monoclinic ordered WVS3.5Se0.5 (space group Pm) by PBE+D3(BJ) → density of states within about 0.4 eV of the Fermi energy 0.316 states/eV per atom, electron spin polarization in an energy window around E_F -20.97 %, largest local spin magnetic moment μ_spin 0.682 μB
Li3In (space group Fm-3m) by PET-OMat-S (machine-learned potential) → softest optical mode frequency at q = 0 (negative if unstable) 195.7 cm-1
tetragonal O2Sb (space group I41/amd) by r2SCAN meta-GGA → heat of formation -1.26 eV/atom; vs experiment: Sb2O4 (cervantite, Pna21): formation enthalpy = -907.5 kJ/mol, or -1.568 eV/atom (298.15 K)
Ag3BO3 (space group R32), +1.2% uniaxial strain along [0001] by DFT (PBEsol) → energy relative to the unstrained structure 0.148 meV per atom, stress along the uniaxial loading direction (positive for tension) 0.506 GPa
Co7GeSi (space group P3m1) by DFT (PBE) → cell volume per atom 11.1 Å3/atom
cubic Au2NiSn (space group Fm-3m) by DFT (PBEsol) → calculated density 14.38 g/cc, average distance from each atom to its closest neighbor 2.777 Å, a-axis length 6.414 Å, ⟨d⟩ from the Au site to its 8 NNs 2.777 Å
monoclinic ordered Hg0.5Zn0.5S (space group P2), uniaxially strained by -1.2% along [001] by DFT (PBEsol) → cell volume per atom 19.7 Å3/atom
InGa2AlAs4 (space group Pm), +2.4% uniaxial strain along [010], other dimensions held by DFT (PBEsol) → average distance from each atom to its closest neighbor 2.485 Å, shortest As nearest-neighbour distance 2.454 Å, first-shell As bond distance (max.) 2.632 Å